Computed values

ReGaGe in P4/nmm, #129 | r²SCAN | formation enthalpy: 0.0 eV per atom
BeSO₄ in Pc, #7 | PBE | formation enthalpy: -1.8 eV per atom; vs observed: BeSO4 (I-4): formation enthalpy -286 kcal/mol (298 K)
SbAs₂Se₃Cl₃ in P31m, #157 | r²SCAN+rVV10 | formation enthalpy: -0.5 eV per atom
Fe2(NH3)2Se3 in R32 | r²SCAN | formation enthalpy: -0.4 eV per atom
PdSe in P4₂/m, #84 | r²SCAN | formation enthalpy: -0.4 eV per atom
Pb(AsF₆)F in C2/m, #12 | r²SCAN+rVV10 | formation enthalpy: -2.4 eV per atom
RuB₃ in P6̄m2, #187 | PBEsol | formation enthalpy: -0.2 eV per atom
ThTi₂N₄ in Pbcn, #60 | r²SCAN | formation enthalpy: -1.7 eV per atom